| crystal | symmetry | expt. | method | formation energy [eV/atom] |
|---|---|---|---|---|
| inverse perovskite La3InO | - | - | r²SCAN+D4 | -1.62 |
| HfZrTi2P2 | I4mm | - | DFT-HSE06 | -1.28 |
| ordered Hf0.5Zr0.5N | P63/mmc | - | PET-MAD-S 1.6 (machine-learned potential) | -2.00 |
| ZnTiO3 | Cmc21 | ZnTiO3 (R-3): formation enthalpy -309.1 kcal/mol, or -2.681 eV/atom (298 K) | DFT-PBEsol | -2.40 |